Computed values

At the optB88-vdW//r2SCAN+rVV10 level, the reaction [C2H5O]* + Ru(tmm)(CO)3 → [C2H5O]Ru(tmm)(CO)2* + CO (Ru(tmm)(CO)3 = tricarbonyl(trimethylenemethane)ruthenium) at a full inhibitor layer of ethanol (bound by EtOH → C2H5O* + ½ H2; 4.2 per nm²) on clean Pt(111) (1.67 nm² supercell) (remark: not checked against measurements; the reference layer relaxed to a lower form) shows a reaction energy (from the separated reactants to the adsorbed products) of 0.71 eV and a reaction energy (from the separated reactants to the separated products) of 0.98 eV. At the TASK on r2SCAN geometries level, 4H-SiC (P63mc) with B on 2.78% of the C sites (1.3×10²¹ cm⁻³) (periodic array of neutral dopants, site beside 4 Si (quasi-cubic), at the undoped r2SCAN lattice, site symmetry 3m, no spin-orbit coupling) (remark: not checked against measurements; another form is close in energy, and other methods may prefer it; its carriers are neither clearly free nor bound; the valence band edge is ill-defined) shows a calculated mean energy of the majority-spin impurity band in the gap (above the valence band edge) of 0.06 eV, a calculated bottom of the majority-spin impurity band in the gap (above the valence band edge) of -0.33 eV, a calculated top of the majority-spin impurity band in the gap (above the valence band edge) of 0.29 eV, a filling of the majority-spin impurity band in the gap of 85 %, a share on B of the majority-spin impurity band in the gap of 17 % and a share on B's neighbors of the majority-spin impurity band in the gap of 16 %. According to optB88-vdW//rev-vdW-DF2, bond scission in adsorbed C₂H₂ to give 2 CH* on Mo(111) (remark: not checked against measurements) has a reaction energy (each species adsorbed separately) of 0.06 eV. According to HSE06 + a hydrogenic model with r2SCAN's band mass, Sb on Cd's site in wurtzite CdS (P63mc) has a transition level above valence band (+1/0) of 2.20 eV and a transition level below conduction band (+1/0) of 0.03 eV. At the r2SCAN with HSE06 band edges level, interstitial P (Pᵢ) in YAG (yttrium aluminum garnet) (remark: a lower state may be missing; an unsure finite-size correction; the host's gap may be too narrow) shows a transition level above valence band (+5/+3) of 2.12 eV, a transition level below conduction band (+5/+3) of 4.14 eV, a transition level above valence band (+3/+1) of 3.95 eV and a transition level below conduction band (+3/+1) of 2.30 eV. According to CCSD(T)//ωB97X-D3(BJ), dissociative electron ionisation of an isolated CF₃CF₂CH₃ molecule giving neutral CH₃CF₂CF₂, F⁺ and 2 outgoing electrons (parent molecule: 1,1,1,2,2-pentafluoropropane) has a thermochemical threshold energy at 0 K of 22.74 eV. According to r2SCAN+rVV10, a free-standing (010) film of 6 cation layers cut from polar orthorhombic (Pca21) Hf0.5Zr0.5O2 (polar axis c, Hf and Zr in alternate planes, with 2 H2O taken up on each face per 27 Å² cell) (remark: not checked against measurements) has a spacing between cation layers 1 and 2 (counted from the surface, mean of both faces) of 2.311 Å, a spacing between cation layers 2 and 3 (counted from the surface, mean of both faces) of 2.694 Å and a spacing between cation layers 3 and 4 (counted from the surface, mean of both faces) of 2.335 Å. At the DD-r2SCAN level, Na on Hf's site in monoclinic HfO2 (P21/c) (net spin 1 μB at charge 0 and 0 μB at charge -1, in a metastable form at charge -1) (remark: one vibration describes it poorly; such values missed their lab check) shows a Huang Rhys factor (charge 0, from the geometry of charge -1) of 67, an effective phonon energy (charge 0, along the 0/-1 configuration coordinate) of 20 meV, a Huang Rhys factor (charge -1, from the geometry of charge 0) of 50, an effective phonon energy (charge -1, along the 0/-1 configuration coordinate) of 33 meV and an emission width at 0 K (electron capture at charge 0) of 0.46 eV.